Simulation summary

transition-state theory on r2SCAN+rVV10 gives the reaction PH2* + H* → PH* + H2(g) (elimination from an adsorbed fragment; the group's H leaves with the other site's H) at two neighbouring rebonded atoms at a step's foot (Si-PH2 and Si-H) on stepped Si(001)-(2×1) with rebonded SB steps, H-terminated except at the reaction site (lateral cell area of 4.73 nm²) (remark: not checked against measurements; the saddle may be that of another motion) a base-10 logarithm of the barrier-crossing rate constant in s⁻¹ at 400 °C of -2.1, a base-10 logarithm of the barrier-crossing rate constant in s⁻¹ at 600 °C of 2.0, a base-10 logarithm of the barrier-crossing rate constant in s⁻¹ at 800 °C of 4.6 and a base-10 logarithm of the barrier-crossing rate constant in s⁻¹ at 1000 °C of 6.3.
ωB97M-V//r2SCAN+rVV10 predicts that the reaction Al* + 3 F* + 2 pyridine(g) → Al vacancy + AlF3(py)2(g) (py = pyridine) at a top Al atom (originally bonded to 5 F) on 5-coordinate surface site on α-AlF$_3$(01$\bar{1}$2) (A = 1.92 nm² per surface cell) (remark: not checked against measurements) has a net reaction energy per atom removed of 2.69 eV.
harmonic transition-state theory on rev-vdW-DF2 predicts that the reaction Cu(hfac)* + O* → Cu(CF3C(O)CC(CF3)O)* + OH* on Cu(111) (hfac: hexafluoroacetylacetonate) (remark: this method missed its lab check on barriers) has a log10 of the forward reaction rate per site in s⁻¹ at unit coverages and 200 °C of -3.6, a log10 of the forward reaction rate per site in s⁻¹ at unit coverages and 300 °C of -0.7, a log10 of the forward reaction rate per site in s⁻¹ at unit coverages and 400 °C of 1.3 and a lg(k$_{rev}$/s⁻¹) at 300 °C, site-normalised, unit coverages of 1.1.
r2SCAN+rVV10//rev-vdW-DF2 gives SiCl2OC(CH3)(CHC(CH3)(O)) adsorbed on Ni/Si-terminated NiSi(010) (axes b < a < c) (remark: the same calculation in rev-vdW-DF2 missed its lab check) a formation energy with respect to gaseous CH$_4$, H$_2$O, SiH$_4$, HCl and H$_2$ of 0.57 eV.
r2SCAN+rVV10 gives a free-standing (001) slab of monoclinic (P21/c) Hf$_{0.5}$Zr$_{0.5}$O$_2$ with 6 cation layers (hafnium and zirconium occupying alternate planes, 1 H$_2$O added to each face of the 27 Å² cell) (remark: not checked against measurements; sensitive to the arrangement of H) a cation layer 1–2 spacing (numbering from the higher-E$_{vac}$ side) of 2.623 Å, a cation layer 2–3 spacing (numbering from the higher-E$_{vac}$ side) of 2.615 Å, a cation layer 3–4 spacing (numbering from the higher-E$_{vac}$ side) of 2.617 Å, a cation layer 4–5 spacing (numbering from the higher-E$_{vac}$ side) of 2.614 Å and a cation layer 5–6 spacing (numbering from the higher-E$_{vac}$ side) of 2.623 Å.
optB88-vdW//rev-vdW-DF2 predicts that adsorbed CHC on the (110) surface of molybdenum (lateral cell area: 1.12 nm²) has an integral formation energy per adsorbate at 0.9 nm⁻², CH$_4$(g)/H$_2$(g) references of 1.11 eV, an integral formation energy per adsorbate at 1.8 nm⁻², CH$_4$(g)/H$_2$(g) references of 1.07 eV, an integral formation energy per adsorbate at 2.7 nm⁻², CH$_4$(g)/H$_2$(g) references of 1.09 eV, an integral formation energy per adsorbate at 3.6 nm⁻², CH$_4$(g)/H$_2$(g) references of 1.09 eV, an integral formation energy per adsorbate at 4.5 nm⁻², CH$_4$(g)/H$_2$(g) references of 1.24 eV and an integral formation energy per adsorbate at 5.3 nm⁻², CH$_4$(g)/H$_2$(g) references of 1.36 eV.
PBEsol (partly with r2SCAN force constants) + T-matrix and Boltzmann transport gives a Ge atom occupying a B lattice site (Ge$_{\mathrm{B}}$) in c-boron phosphide (defect charge +1, concentration 1e20 cm⁻³, carrier-phonon scattering not included) (remark: the same calculation in r2SCAN missed its lab check on dopants that give free carriers; from a small supercell, whose images affect the defect strongly) an average rate of phonon scattering by defects at 1.5 THz of 0.19 ns⁻¹, an average rate of phonon scattering by defects at 2 THz of 0.71 ns⁻¹, an average rate of phonon scattering by defects at 3 THz of 6.5 ns⁻¹, an average rate of phonon scattering by defects at 4 THz of 84 ns⁻¹, an average rate of phonon scattering by defects at 6 THz of 93 ns⁻¹ and an average rate of phonon scattering by defects at 8 THz of 92 ns⁻¹.
rev-vdW-DF2 gives CNC(CH3)NCO adsorbed on Ir(111) a shortest C–Ir bond length between adsorbate and surface of 2.00 Å, a shortest N–Ir bond length between adsorbate and surface of 2.04 Å, a longest intra-adsorbate C-N bond length of 1.41 Å, a C-C bond length of the adsorbed species of 1.49 Å and an adsorbate C–O bond length of 1.21 Å.
HSE06 on r2SCAN geometries gives an O atom (bonded to 3 In; 3.61 Å from the defect) at an O vacancy holding two H (charge +2; as one H on metal and a hydroxyl; the missing O was bonded to 4 In; nearest metals In at 2.1 Å, In at 2.2 Å, In at 2.7 Å, In at 3.1 Å and In at 3.5 Å) in a-In-Zn-O (cation ratio In:Zn = 2:1) (remark: such values missed their lab check; a learned potential made the glass) a C_Q (e²qQ/h) of ¹⁷O of 2.28 MHz.
rev-vdW-DF2 predicts that an ordered monolayer of the phosphonic acid C11H25O3P (R-PO(OH)2 → RPO3H* + H*, R = undecyl, H* on a surface anion) on bare monoclinic ZrO$_2$($\bar{1}$11) substrate (packing density 2.25 molecules/nm², 1 per supercell) (remark: this kind of calculation missed its lab check; protons moved, so the layer isn't quite the equation's product) has a monolayer height, measured from the uncoated surface's highest atom to the molecules' highest atom with H omitted of 8.0 Å.
HSE06 on r2SCAN geometries predicts that a Ga atom (neighbours O at 1.82, 1.85 and 1.87 Å; H at 1.60 Å; nearest metal Zn at 2.88 Å; 1.6 Å from the defect) at an O vacancy holding two H (charge +2; as one H on metal and a hydroxyl; the missing O was bonded to 1 In and 2 Ga; nearest metals Ga at 1.7 Å, In at 2.2 Å, Ga at 2.5 Å, Zn at 3.0 Å and Ga at 3.5 Å) in underdense amorphous InGaZnO$_4$ of density 5.53 g/cm³ (remark: such values missed their lab check; a learned potential made the glass) has a ⁷¹Ga quadrupole coupling constant (C_Q) of 14.1 MHz and an asymmetry η$_Q$ of the quadrupole coupling tensor of 0.73.
r2SCAN meta-GGA predicts that Sb substituting for Si at the coincidence interface of Si-terminated CoSi2(111) with β-Si3N4(0001) (substituting for Si 0.7 Å from the interface plane, one solute atom per 0.49 nm², matched at 4:1 surface cells, rotated by 0°, Si3N4 strained by -1.2% and -1.2%) (remark: not checked against measurements; an idealized interface, with no sites tried inside the Si3N4) has a segregation energy E$_{seg}$ (zero: solute substituting in bulk CoSi$_2$, negative: bound) of 0.03 eV.
r2SCAN with semicore states predicts that an O atom (bonded to 2 In, 1 Ga and 1 Zn at 1.96 to 2.10 Å) in a-InGaZnO (In:Ga:Zn = 4:1:1) (pristine, quenched model 4) (remark: such values missed their lab check; a learned potential made the glass) has a C_Q (e²qQ/h) of ¹⁷O of -2.21 MHz.
r2SCAN+rVV10 gives monoclinic (P21/c) Hf0.5Zr0.5O2 with Al on 6.25% of the cation sites, compensating vacancies on 1.56% of the O sites and uncompensated vacancies on 1.56% of the O sites (stress-free, one quasi-random Hf15Zr15Al2O62 cell) (remark: not checked against measurements) an E − E_Pca2_1 of -13.5 meV per formula unit.
r2SCAN meta-GGA gives a Zn atom (bonded to 4 O at 1.88 to 1.99 Å) in a-InGaZnO (In:Ga:Zn = 4:2:3) (pristine, quenched model 4) (remark: such values missed their lab check; a learned potential made the glass) a C_Q (e²qQ/h) of ⁶⁷Zn of -23.1 MHz and an asymmetry η$_Q$ of the quadrupole coupling tensor of 0.53.
r2SCAN+rVV10 gives a surface Si atom (bonded to 2 O and C, and to O of the adsorbate; 1.8 Å below the adsorbate-free surface's top heavy atom) beside reacted tBuCOOH (turned into C6H13O2 (with CH3 from the slab, on Si)) on amorphous SiO2 with 4.1 Si-CH3 per nm² (coverage 0.69 per nm²) (remark: one small patch, and a learned potential made the glass; other products may be lower) a Si–O bond length of 1.64 Å, a Si–C bond length of 1.82 Å and a silicon–oxygen bond distance to the adsorbate of 1.63 Å.
transition-state theory on rev-vdW-DF2//r2SCAN+rVV10 predicts that the reaction Ru(C6H6)(chd) → Ru(chd)* + C6H6* (Ru(C6H6)(chd) = (benzene)(1,3-cyclohexadiene)ruthenium) at a full inhibitor layer of acetic acid (bound by AcOH → C2H3O2* + ½ H2; 5.6 per nm²) on bare TiN(100) (1.78 nm² cell, gas at 10 Pa) (remark: not checked against measurements; from a constrained structure, not a true saddle; the final products' energy is unknown; with estimated vibrations) has a lg(r$_{net}$ / s⁻¹) per site, competing pathways excluded, T = 150 °C of -71.9, a lg(r$_{net}$ / s⁻¹) per site, competing pathways excluded, T = 250 °C of -58.3 and a lg(r$_{net}$ / s⁻¹) per site, competing pathways excluded, T = 350 °C of -49.1.
harmonic transition-state theory on RPBE//rev-vdW-DF2 gives the surface dissociation step Al(CH$_3$)Cl* + * → Al(CH$_3$)* + Cl* on Al/Ni-terminated NiAl(110) (remark: no saddle was found on the path) a log10 k$_{fwd}$ (s⁻¹) at 200 °C of 8.0, a log10 k$_{fwd}$ (s⁻¹) at 300 °C of 9.0 and a log10 k$_{fwd}$ (s⁻¹) at 400 °C of 9.7.
HSE06 on r2SCAN geometries gives the four-layer hexagonal inclusion on (111) in cadmium telluride (CdTe) [F$\bar{4}$3m] (both faces combined, in a supercell with a 61 Å repeat) (remark: not checked against measurements) a computed bandgap of the fault-free crystal of 1.512 eV.
RPBE//rev-vdW-DF2 predicts that the reaction AlH(CH3)2* + TaCl5* → AlH(CH3)2Cl* + TaCl4* on Al-terminated Al3Ta(110) (remark: this method puts whole depositions too far uphill; the program warned about an electronic state) has a reaction energy relative to isolated adsorbed species, without coadsorbate interactions of -0.95 eV.
PBEsol ΔSCF on r2SCAN+rVV10 geometries gives a surface Si atom (bonded to 2 Co and Si, and to O of the adsorbate; 0.1 Å above the adsorbate-free surface's top heavy atom) beside adsorbed atomic O on clean Si-Co-Si trilayer-terminated CoSi$_2$(111) (adsorption density 0.91 nm⁻²) (remark: its lab check passed, but had no case like this; a bond of the surface opens) a Si 2p3/2 BE (vs. E$_F$, one-point calibration to experiment) of 99.51 eV and a XPS chemical shift of Si 2p3/2 from the substrate component of -0.07 eV.
r2SCAN meta-GGA gives an O atom (bonded to 3 Ga; 3.43 Å from the defect) at interstitial H (charge -1; as a hydroxyl; nearest metals Ga at 2.4 Å, Ga at 2.4 Å, Ga at 2.5 Å, Ga at 2.8 Å and Ga at 3.2 Å) in Ga$_2$O$_3$ in the amorphous state (remark: such values missed their lab check; a learned potential made the glass; metals trap two of the electrons, and in HSE06 such forms are almost never as stable as charge +1; includes a lasting rearrangement of the glass) a C_Q (e²qQ/h) of ¹⁷O of 3.98 MHz and an asymmetry η$_Q$ of the quadrupole coupling tensor of 0.67.
r2SCAN-D4/SMD//B3LYP-D4 gives the aqueous cleavage of the Si-O bond of Si(OH)3-OSi(OH)3 (a cluster model of SiO2) by F⁻ (no further explicit waters, etchant at 1 mol/L, associative path) (remark: this method missed its lab check; with so few waters the separated reactants lie too high, so the etchant seems too reactive) a Gibbs free energy of the reactant complex relative to the separated reactants at 25 °C of -78.2 kJ/mol, a ΔG of TS1 for Si-F bond formation at 25 °C with respect to the separate reactants of -50.0 kJ/mol, a ΔG$_{IM}$ relative to the sum of the isolated reactants (adduct intermediate, T = 25 °C) of -70.4 kJ/mol, a ΔG(isolated reactants → transition state 2) for cleavage of the Si–O bond at 25 °C of -33.7 kJ/mol and a Gibbs energy ΔG of the post-reactive complex relative to the reactants at infinite separation (25 °C) of -51.1 kJ/mol.
r2SCAN meta-GGA gives an Al atom occupying a Si lattice site (Al$_{\mathrm{Si}}$) in beta-silicon nitride (most stable configuration of each charge state) (remark: not checked against measurements) an algebraically smallest eigenvalue of P$_{ij}$, the elastic dipole tensor, in the -1 charge state with E$_F$ at the valence-band edge (positive if the crystal expands) of 5.5 eV, a middle eigenvalue of the elastic dipole tensor, charge state -1, E$_F$ at the valence band maximum (positive for lattice expansion) of 8.0 eV and a highest principal component of the elastic dipole tensor, P$_{max}$ (charge state -1, Fermi level at the valence band maximum, positive for expansion of the host) of 9.1 eV.